DFT results

rev-vdW-DF2 gives the band of the Si-O stretch of OH bonded to Si (mixed with the motion of the slab's own bonds; the higher in wavenumber of 2 such; 2 modes per cell) at the reacting site before the step O-HfCl3* + HCOOH → O-HfCl2(O2CH)* + HCl (earlier: HfCl4 binds at O-H and loses Cl as HCl) on hydroxylated α-cristobalite SiO2(101) (single silanols, 4.9 OH/nm²) (cell area 1.6 nm²) (remark: not checked against measurements) an IR intensity per cell with the field normal to the surface of 2.8 km/mol.